DFT results

formula	symmetry	case	functional	remark	result
β-trisilicon tetranitride	-	Ge(Si)-C(Si) complex, N↑ − N↓ equivalent to 1 μB at q = +1 and 0 μB at q = 0, higher-lying local minimum at q = 0	DD-r2SCAN	-	transition level above valence band (+1/0) 1.32 eV; transition level below conduction band (+1/0) 5.63 eV
reaction SiI3N(C(CH3)(NCH3))(CH3)* → SiI2N(C(CH3)(NCH3))(CH3)* + I* on Ni/Si-terminated NiSi(010) (axes b < a < c)	-	-	harmonic transition-state theory on optB88-vdW//rev-vdW-DF2	the same calculation in rev-vdW-DF2 missed its lab check on barriers	log10 of the backward rate constant in s⁻¹ (300 °C, per site at unit coverages) -2.5; log10 of the reaction probability per collision from the gas (300 °C) 0.0
substitutional Cl at the O site in a-InGaZnO with In:Ga:Zn = 5:1:3	-	where the host O had one 1.88 Å bond to Ga and three bonds to In of 2.16, 2.18 and 2.23 Å	HISS	a learned potential made the glass; not checked against measurements; one site in one model	Fermi level, counted upwards from the conduction band minimum, at which the ion takes two electrons and parts into a neutral O vacancy and a distant ion (charge +1) 0.13 eV
shorted capacitor of tetragonal (P4mm) PbTiO3 (001) on SrO-ended SrRuO3(001) and under Pt(001)	-	film 17 cation planes thick, TiO2-terminated, cubic perovskite SrRuO3 and fcc Pt both strained to fit the film, abrupt interfaces and a single domain, polarized downward	RPBE on r2SCAN+rVV10 geometries	the same calculation in HSE06 missed its lab check; carriers spilled into the film in r2SCAN+rVV10, so barriers and fields reflect a pinned band edge, not the interface	electron barrier (interface that the polarization points away from) 0.57 eV; electron barrier (interface that the polarization points toward) -0.36 eV; hole barrier (interface that the polarization points away from) 1.16 eV; hole barrier (interface that the polarization points toward) 2.08 eV
amorphous Si2N2O	-	reaction Si-O + H2S → Si-SH + H-O of one molecule with one Si-O bond, at one 1.63 Å bond picked for a low transition state and for a low product, with the attacked Si bonded to 3 O and 1 N, and the leaving O to 2 Si at an angle of 120° to the bond	r2SCAN+rVV10	a learned potential made the glass; the attacked bond doesn't fully break	zero-point correction to the transition-state energy (relative to the free gas and the empty glass) 0.01 eV; zero-point correction to the reaction energy (from the free gas and the empty glass) 0.17 eV
nickel disilicide (NiSi2)	Fm-3m	yttrium diffusing by the vacancy mechanism, Ni-substitutional, in a pair with V_Ni, rich limits at Δμi = 0 or zero vacancy formation energy, whichever is reached first, without other compounds	DFT-r2SCAN	this method missed its lab check; diffusion in real samples may be far faster	activation energy of diffusion with equilibrium vacancies (Ni-rich) 2.47 eV; activation energy of diffusion with equilibrium vacancies (Si-rich) 2.13 eV
surface step Ir(CH2CHCH2)(CO)3* + O* → Ir(CH2CHCH2)(CO)2* + CO2* on the (100) face of iridium	-	-	optB88-vdW//rev-vdW-DF2	the same calculation in rev-vdW-DF2 missed its lab check; only an estimate, as no saddle converged	activation barrier from the separately adsorbed reactants 1.25 eV
a-Ga-Zn-O (cation ratio Ga:Zn = 2:1)	-	O atom (bonded to 1 Ga and 2 Zn; 3.39 Å from the defect) at an O vacancy (charge +2; the missing O was bonded to 2 Ga and 1 Zn; nearest metals Ga at 1.9 Å, Ga at 2.0 Å, Zn at 2.0 Å, Zn at 3.2 Å and Ga at 3.3 Å)	HSE06 on r2SCAN geometries	such values missed their lab check; a learned potential made the glass; includes a lasting rearrangement of the glass	quadrupole coupling C_Q of ¹⁷O 5.23 MHz
a-InGaZnO (In:Ga:Zn = 1:3:2)	-	O atom (bonded to 3 Ga; 2.17 Å from the defect) at interstitial H (charge -1; as a hydroxyl; nearest metals Zn at 2.6 Å, Zn at 2.7 Å, Ga at 2.7 Å, In at 2.8 Å and Ga at 2.9 Å)	HSE06 on r2SCAN geometries	such values missed their lab check; a learned potential made the glass; metals trap two of the electrons, and in HSE06 such forms are almost never as stable as charge +1	quadrupole coupling C_Q of ¹⁷O 6.05 MHz
one adsorbed Co atom on a (111)-oriented Cu substrate compressed by 3% along both in-plane directions	-	-	RPBE	the same calculation in r2SCAN+rVV10 missed its lab check on metal adatoms	adsorption energy from the free atom (negative if bound) -2.321 eV
hydroxylated α-Al2O3(0001), with 15.3 bridging OH per nm²	-	reaction O-InMe2* + H2O → O-InMe(OH)* + CH4 (co-reactant's ligand exchange; following O-H* + InMe3 → O-InMe2* + CH4; the grafted In is bonded to one O and one OH of the surface), 1.37 nm² cell	r2SCAN+rVV10	-	highest occupied level of the slab (after the step, with any gaseous product gone, relative to vacuum) -5.47 eV; lowest unoccupied level of the slab (after the step, with any gaseous product gone, relative to vacuum) -0.98 eV; change in the cell's outward dipole (after the step, with any gaseous product gone, from the surface before the step) -0.11 e Å
initially bare GaAs(110) surface at HBr coverage of 2.2 nm⁻²	-	1.35 nm² slab cell	RPBE//r2SCAN+rVV10	r2SCAN+rVV10 missed its lab check on level shifts	shift of the vacuum level from the unmodified surface (against the potential deep in the slab) 0.64 eV
a-In-Ga-O (cation ratio In:Ga = 1:1)	-	In atom (neighbours O at 2.08, 2.12, 2.16, 2.19 and 2.23 Å; nearest metal In at 3.23 Å; 3.54 Å from the defect) at an O vacancy (charge +2; the missing O was bonded to 3 In and 1 Ga; nearest metals In at 2.0 Å, In at 2.1 Å, Ga at 2.3 Å, In at 2.5 Å and Ga at 3.3 Å)	HSE06 ΔSCF on r2SCAN geometries	not checked against measurements; a learned potential made the glass; without the cell's charged background, about 0.2 eV higher per unit of positive charge	core-level In 3d binding-energy shift (relative to its element's mean in the defect-free film) 0.60 eV
a-InGaZnO (In:Ga:Zn = 2:3:1)	-	O atom (bonded to 2 In and 2 Zn; 3.52 Å from the defect) at interstitial H (charge +1; as a hydroxyl; nearest metals Ga at 2.6 Å, Ga at 2.6 Å, In at 2.7 Å, Zn at 2.8 Å and Ga at 2.8 Å)	LAK on r2SCAN geometries	such values missed their lab check; a learned potential made the glass; includes a lasting rearrangement of the glass	quadrupole coupling C_Q of ¹⁷O -1.68 MHz
Nb4N3	I4/mmm	Pd migration by the interstitial mechanism	PBEsol on r2SCAN geometries	not checked against measurements	migration barrier (within the (001) plane) 3.35 eV; upper bound on the migration barrier (in all three dimensions) 4.18 eV; solution energy at the highest saddle (against bulk Pd) 7.24 eV
amorphous HfO2 with 6.7 OH per nm², then modified (added HF: 0.8 per nm²)	-	recoil ejection of F from the surface, F atom 0.48 Å below the topmost atom, with 1 F-Hf bond to the surface, recoil along the outward surface normal, 1.19 nm² cell, 0 K	DFT-r2SCAN	a learned potential made the glass	length of its F-Hf bond to the surface (before the kick) 1.97 Å; Bader charge of the kicked F (before the kick) -0.75 e; mean Bader charge of the Hf bonded to it (before the kick) 2.69 e